DFT results

We ran r2SCAN on NaSrTlSn in F-43m, cubic and found that its crystal density is 5.94 g/cc, its signed distance to the hull of all other phases (positive above) is 52 meV atom⁻¹ and its atomization energy per atom is 2.48 eV per atom.
When Li4PbO4 in Cmcm, orthorhombic is calculated with r2SCAN, the crystal density is 5.08 g/cc, the signed distance to the hull of all other phases (positive above) is -13 meV atom⁻¹ and the atomization energy per atom is 4.02 eV per atom. Measurements on Li4PbO4 (Cmcm) find a density of 4.98 g/cm³ (orthorhombic).
When PrRe4B4 in P4_2/n, tetragonal is calculated with PBE, the crystal density is 12.94 g/cc, the signed distance to the hull of all other phases (positive above) is 29 meV atom⁻¹ and the density of states at the Fermi level is 0.57 per eV per atom.
We ran r²SCAN+U on Cs2LiFeF6 in P4/mmm, tetragonal and found that its crystal density is 4.48 g/cc and its signed distance to the hull of all other phases (positive above) is 60 meV atom⁻¹.
When MnCu2BeAs in P4/nmm, tetragonal is calculated with r²SCAN+rVV10, the crystal density is 7.07 g/cc, the signed distance to the hull of all other phases (positive above) is 71 meV atom⁻¹, the atomization energy per atom is 3.89 eV per atom and the density of states at the Fermi level is 0.22 per eV per atom.
We ran r2SCAN on TaV2C2 in P63/mmc and found that its crystal density is 9.13 g/cc, its signed distance to the hull of all other phases (positive above) is 148 meV atom⁻¹, its atomization energy per atom is 7.02 eV per atom and its density of states at the Fermi level is 0.53 per eV per atom.
When Li2Cu2HfS4 in I-42m is calculated with PBE, the crystal density is 4.02 g/cc, the signed distance to the hull of all other phases (positive above) is 48 meV atom⁻¹ and the atomization energy per atom is 4.20 eV per atom.
We ran r2SCAN on Rb2MoF5 in P4/mmm, tetragonal and found that its crystal density is 3.70 g/cc, its signed distance to the hull of all other phases (positive above) is 38 meV atom⁻¹ and its atomization energy per atom is 4.28 eV per atom.
We ran r2SCAN on ZnTeO4 in I-4, tetragonal and found that its crystal density is 3.62 g/cc and its atomization energy per atom is 3.56 eV per atom.
When MgV4O5 in P3m1, trigonal is calculated with r²SCAN+U, the crystal density is 5.16 g/cc and the signed distance to the hull of all other phases (positive above) is 22 meV atom⁻¹.
When vacancy-ordered double perovskite Rb2PdBr6 in Fm-3m is calculated with r2SCAN, the crystal density is 4.35 g/cc, the signed distance to the hull of all other phases (positive above) is -75 meV atom⁻¹ and the atomization energy per atom is 2.66 eV per atom.
When ScTi2Rh4Sb in P4/mmm, tetragonal is calculated with r2SCAN, the crystal density is 8.93 g/cc, the atomization energy per atom is 5.50 eV per atom and the density of states at the Fermi level is 0.586 per eV per atom.
We ran PBE on Ca2B6O11 in C2, monoclinic and found that its crystal density is 2.67 g/cc, its signed distance to the hull of all other phases (positive above) is 98 meV atom⁻¹ and its atomization energy per atom is 6.54 eV per atom.
When RbTlPbO2 in P2_1/c, monoclinic is calculated with r2SCAN, the crystal density is 7.76 g/cc, the signed distance to the hull of all other phases (positive above) is 33 meV atom⁻¹ and the atomization energy per atom is 3.41 eV per atom.
When Na3Cr4O12 in R3, rhombohedral is calculated with r²SCAN+U, the crystal density is 3.04 g/cc and the signed distance to the hull of all other phases (positive above) is 39 meV atom⁻¹.
When CdFeF4 in P2_1/c, monoclinic is calculated with r²SCAN+U, the crystal density is 4.97 g/cc.